DFT results

According to r²SCAN with semicore states, a Zn atom (bonded to 5 O at 1.91 to 2.49 Å) in non-crystalline InGaZnO4 formed by cooling at 3 kelvin per picosecond (pristine, quenched model 5) (remark: such values missed their lab check; a learned potential made the glass) has a nuclear quadrupole coupling constant C_Q of ⁶⁷Zn of 24.2 MHz.

According to ωB97M-V/C-PCM//B3LYP-D4, HF2⁻-mediated Ge–Si bond scission in the SiGe model cluster Ge(SiH3)(OH)2-SiH3 in water (no further explicit waters, etchant at 1 mol/L, associative path) (remark: this method missed its lab check; the change with temperature is unreliable; with so few waters the separated reactants lie too high, so the etchant seems too reactive; ωB97M-V's barriers for Ge and SiGe are far above those from measured etch rates) has a common logarithm of the transition-state theory (TST) rate per bond per second in 1 molar etchant at 80 °C of -4.7.

At the transition-state theory on rev-vdW-DF2//r²SCAN+rVV10 level, tetrakis(tert-butoxo)hafnium adsorbed on a full inhibitor layer of bis(dimethylamino)dimethylsilane (bound by SiMe2(NMe2)2 → SiC6H17N2* + ½ H2; 1.9 per nm²) on Ru (0001), bare (supercell area 1.57 nm², p_gas = 10 Pa) (remark: not checked against measurements; with estimated vibrations) shows a log10 of the equilibrium fractional coverage by the intact molecule at 250 °C, ignoring reactions of -10.6.

At the r²SCAN+rVV10 level, a single Co adatom on Cu(111) under 1.5% of biaxial tension (remark: this method missed its lab check on metal adatoms) shows an adsorption energy referenced to the isolated gas-phase atom (negative if bound) of -3.147 eV.

At the HSE06-D3(BJ)//r²SCAN+rVV10 level, the reaction O-Hf(C5H5)(NMe2)2* + NH2 → O-Hf(C5H5)(NMe2)(NMeCH2)* + NH3 (hydrogen abstraction by a radical; following O-H* + HfCp(NMe2)3 → O-Hf(C5H5)(NMe2)2* + HNMe2; the grafted Hf is bonded to one O of the surface) on α-cristobalite SiO2(101) with 4.9 Q3 silanols (single Si-OH) per nm² (surface cell area 1.63 nm²) (remark: not checked against measurements; depends on whether the radical takes a hydrogen bond) shows an activation barrier from the adsorbed state of 0.12 eV, a transition state energy with respect to the isolated reactants of -0.05 eV, a reverse barrier from the adsorbed products of 0.98 eV and a maximum uphill energy along the full pathway through desorption, from any state to any later one of 0.25 eV.

According to r²SCAN+rVV10, the pristine monoclinic ZrO2(-111) slab after swapping 6.8 O atoms per nm² for 2 F atoms each (surface unit cell of 1.33 nm²) has an average Bader charge, before surface modification, on surface Zr atoms that receive 1 added F of 2.68 e, a post-modification mean Bader charge of surface Zr bound to 1 added F of 2.70 e, a dbb(Zr–O), mean over intact back bonds, before modification, surface Zr bonded to 1 added F of 2.156 Å and a mean bond distance from surface Zr carrying 1 added F to its back-bonded O neighbours, intact bonds, after modification of 2.149 Å.

According to DFT (r2SCAN), a Zn atom (with a share of the trapped electrons; neighbours O at 1.94 and 2.10 Å; nearest metal Zn at 2.59 Å; 2.65 Å from the defect) at interstitial H (charge -1; as a hydroxyl; nearest metals Zn at 2.5 Å, Zn at 2.6 Å, In at 2.7 Å, In at 2.9 Å and Zn at 2.9 Å) in amorphous indium gallium zinc oxide with an atomic ratio of In:Ga:Zn = 2:1:3 (remark: such values missed their lab check; a learned potential made the glass; it may ionize in a larger cell; metals trap two of the electrons, and in HSE06 such forms are almost never as stable as charge +1) has a nuclear quadrupole coupling constant C_Q of ⁶⁷Zn of 32.0 MHz and a η (EFG) of 0.68.

At the hybrid DFT (HSE06) level, N on O's site in amorphous In-Ga-Zn oxide (In:Ga:Zn = 2:3:1) (at an O site originally bonded to Ga at 1.94 Å, Ga at 2.06 Å, In at 2.23 Å, In at 2.37 Å) (remark: a learned potential made the glass; not checked against measurements, and a related check on crystals missed; the RPA puts such levels lower in energy; one site in one model) shows a (+1/−1) defect level below the bottom of the conduction band of 0.77 eV.